Computed values

* HfNb2C3 (space group I4/mmm), (110) surface: r²SCAN work function Φ 3.4 eV
* Ge1 O8 Ti3 (space group Amm2): r²SCAN formation enthalpy -2.9 eV per atom
* LiCaAs (space group Pnma): HSE calculated bandgap energy 1.8 eV
* Tc5Si3 (space group I4/mcm), (211) surface: r²SCAN work function Φ 4.7 eV
* In2 N1 Y6 (space group Fm3̄m): r²SCAN mass density 5.62 g cm⁻³, energy above the lowest-energy combination of other phases 62 meV atom⁻¹, cohesive energy of the solid 4.57 eV per atom, electronic DOS g(EF) 0.81 per eV per atom
* MnSn (space group P6/mmm): r²SCAN atomic volume 20 Å^3/atom
* Ni7 Pt1 Si8 (space group P1̄): r²SCAN net spin moment 0.0 μB/atom
* Ga1 S1 (space group R3̄m): Pollmann-Büttner model on r2SCAN+rVV10, with the ions' screening direct exciton binding energy including phonon screening 0.0364 eV, exciton radius for the direct transition with phonon screening 24.2 Å